TASK gives trigonal CsGeSbCl<sub>6</sub> (P312) an average electron effective mass of 1.37 mₑ.

DFT-LDA gives orthorhombic Ca<sub>2</sub>CdTe<sub>3</sub> (Immm) a hole effective mass (harmonic mean over directions) of 0.307 mₑ, a G<sub>H</sub> of 24.74 GPa, a VRH Young's modulus of 64.10 GPa, an isotropic Poisson ratio (VRH) of 0.296 and a longitudinal sound velocity v<sub>l</sub> (polycrystalline) of 3.924 km/s.

TPSS predicts that cubic TiNb<sub>4</sub>Mo (F-43m) has a DOS near E<sub>F</sub> (about ±0.2 eV) of 1.081 states/eV per atom.

HSEsol gives Na2MnI6 (Fm-3m) a magnetization M of 0.3 μB/atom.

HSE06 hybrid DFT gives tetragonal Ca<sub>2</sub>MnO<sub>4</sub> (I4/mmm) (remark: not the ground state) a calculated E<sub>gap</sub> of 1.4 eV.

SevenNet-l3i5 (machine-learned potential) gives orthorhombic RuGa<sub>2</sub> (Fddd) ((001)-plane biaxial strain: +1%, cell clamped out of plane) a strain energy per atom of 3.319 meV per atom and a direction-averaged in-plane stress σ<sub>ip</sub> (positive for tension) of 3.603 GPa.

LMBJ predicts that CrRuP (Pnma) (at 7.5 GPa) has a largest local magnetic moment (spin contribution) of 2.572 Bohr magnetons.

DFT (PBEsol) gives orthorhombic K<sub>4</sub>Cu<sub>2</sub>AsSb (Amm2) a calculated E<sub>gap</sub> of 1.0 eV.

r2SCAN meta-GGA predicts that cubic Mo<sub>3</sub>Sb (Pm-3n) (biaxially strained by +2% in the (001) plane) has a ρ of 10.02 g/cm^3, a mean nearest-neighbor separation of 2.628 Å, a min. Sb–1NN distance of 2.833 Å, a maximum first-shell bond length around antimony of 2.902 Å and an ε<sub>⊥</sub> (normal to the (001) plane) of -1.336 %.

r2SCAN meta-GGA gives tetragonal Sc<sub>2</sub>TaMn<sub>3</sub> (P4/mmm) a DOS near E<sub>F</sub> (about ±0.2 eV) of 1.203 states/eV per atom and a spin polarization P close to the Fermi level of -42.33 %.

MACE-MPA-0 (machine-learned potential) gives monoclinic Sr<sub>2</sub>MgNbO<sub>6</sub> (C2/m) (remark: without LO-TO splitting) an ω<sub>max</sub>(Γ) of 697 cm-1.

PET-OMat-S (machine-learned potential) predicts that monoclinic YNiIn (C2/m) has an E<sub>f</sub> of -0.5 eV per atom.

PET-OMat-S (machine-learned potential) predicts that tetragonal Ru<sub>2</sub>Co<sub>11</sub>NiZn<sub>2</sub> (I4/mmm) ((001)-plane biaxial strain: +2%, cell clamped out of plane) has a strain energy per atom of 8.395 meV per atom and a direction-averaged in-plane stress σ<sub>ip</sub> (positive for tension) of 5.690 GPa.

HSE06 hybrid DFT predicts that monoclinic Au<sub>2</sub>GaS<sub>3</sub> (Cc) has a DOS near E<sub>F</sub> (about ±0.4 eV) of 0.188 states/eV per atom.

r2SCAN meta-GGA gives monoclinic NbW<sub>2</sub>AgAl<sub>5</sub> (C2) ((100)-plane biaxial strain: +1%, cell clamped out of plane) a DOS near E<sub>F</sub> (about ±0.2 eV) of 0.501 states/eV per atom, a strain energy per atom of 2.884 meV per atom and a direction-averaged in-plane stress σ<sub>ip</sub> (positive for tension) of 2.892 GPa.

WC predicts that anatase TiO2 (I41/amd) (+2% biaxial strain in the (001) plane) has a calculated E<sub>gap</sub> of 1.9 eV. As measured, unstrained TiO2 (anatase, I41/amd) has a band gap of 3.2 eV (bulk value).